Calculated properties

Sr3Sc4O9 (R-3m); TM; conduction-band effective mass 0.61 mₑ
MgVO3 (Cmcm); HSE06; lattice parameter a 5.257 Å; b-axis length 10.08 Å; lattice constant c 5.217 Å; calculated density 2.962 g cm⁻³; mean distance to the closest neighbouring atom 1.817 Å; shortest V–X distance (X in the first shell) 1.633 Å
Zr2AgAl (P4/mmm); PET-MAD-S 1.6 (machine-learned potential); elastic constant C44 70.99 GPa; Hill-averaged Poisson ratio 0.319; polycrystalline longitudinal sound velocity 4.832 km/s; shear sound speed (polycrystalline) 2.490 km/s; Θ_D (elastic) 308.9 K
Zr2SiGeO8 (I-4m2), -1% equibiaxial strain in (110); r²SCANh; calculated E_gap 6.19 eV
LiCuZnSnS2Se2 (P1); PBEsol; compression modulus 54 GPa
Ir2PdIn2Ga (I4mm); r²SCAN; D(E) averaged from about 0.4 eV below to about 0.4 eV above E_F 0.247 states/eV per atom; frequency of the highest optical mode at Γ in the computed cell 214.1 cm-1; energy relative to the composition-weighted average of Ir2PdGa3 and Ir2PdIn3 in their P4/mmm forms 30.17 meV atom⁻¹
Sn4SSeTe2 (R-3m); PBEsol+SOC (remark: doubtful: it includes the strain energy of another functional's geometry); E_f -0.36 eV per atom
Ta2AsPO10 (P-4m2); HSE06; calculated E_gap 5.19 eV
NbMoRuPt (Ama2); PBEsol (remark: without LO-TO splitting); highest optical phonon frequency at Γ 340 cm-1
AuRhS2 (R-3m); RPA@r²SCAN; E_f -0.48 eV per atom
PbCd3Se2Te2 (Amm2); PBEsol; volume 31.5 A^3/atom
Mg2Si2PSbAs2 (C2), +3% equibiaxial strain in (001), other strain components zero; MACE-MPA-0 (machine-learned potential); ΔE vs. the undeformed cell 19.45 meV atom⁻¹; average in-plane stress (tensile positive) 3.957 GPa
NiPdCu8In2 (Immm); PBEsol; volume 13.1 A^3/atom
WRe2S5Te (Cm); optB86b-vdW (remark: doubtful: it includes the strain energy of another functional's geometry); E_f -0.49 eV per atom
VNb (Fd-3m); BEEF-vdW; volume 15.9 A^3/atom
Na2LiRhCl6 (R3), +1.6% strain along the [0001] axis, no transverse cell relaxation; r²SCAN; mean distance to the closest neighbouring atom 2.463 Å; shortest Cl–X distance (X in the first shell) 2.367 Å; longest Cl–neighbour distance in the first coordination sphere 2.859 Å
YGe2TaO8 (I-4); LMBJ; calculated E_gap 5.02 eV
BeSiB (F-43m), cell parameters taken from BeAlB; AM05; D(E) averaged from about 0.2 eV below to about 0.2 eV above E_F 0.364 states/eV per atom; mean magnitude of the group velocity on the Fermi surface 9.686 10⁵ m/s; polarization-averaged intraband plasma energy 9.877 eV; directionally averaged resistivity–mean free path product 5.342 10⁻¹⁶ Ω m²
hexagonal Be3N2, +2.4% equibiaxial strain in (0001); PET-OMAD-S (machine-learned potential); minimum optical phonon frequency ω_min at the Γ point (imaginary modes negative) 184.2 cm-1
Cu3Ge (P4/mmm), cell parameters taken from Pd3Ge; r²SCAN; D(E) averaged from about 0.4 eV below to about 0.4 eV above E_F 0.343 states/eV per atom
GeCu (P6_3/mmc); M06-SX; calculated E_gap 0.00 eV
Ga2Te5 (I4/m); r²SCAN (remark: without LO-TO splitting); highest optical phonon frequency at Γ 236 cm-1
TlNaTeBr4Cl2 (C2); HSE06; calculated smallest direct gap 3.180 eV
Pb7SnSe8 (P4/mmm); r²SCAN; calculated density 7.805 g cm⁻³; mean distance to the closest neighbouring atom 3.068 Å; lattice parameter a 6.163 Å; lattice constant c 12.33 Å; average nearest-neighbor distance at the 6-coordinate Se site 3.082 Å